Calculated properties

compound	space group	functional	result
ordered Ba2Mg0.5Zn1.5Al	Cm	r2SCAN	Zn–neighbour distance averaged over the 3 closest atoms 2.657 Å; Mg–neighbour distance averaged over the 3 closest atoms 2.861 Å
BaYZn3Ag	Cc	r2SCAN	Zn–neighbour distance averaged over the 3 closest atoms 2.620 Å; Ag–neighbour distance averaged over the 3 closest atoms 2.697 Å
Ba4Zn3Bi3	Cm	PBEsol	Zn–neighbour distance averaged over the 3 closest atoms 2.771 Å; Bi–neighbour distance averaged over the 3 closest atoms 3.188 Å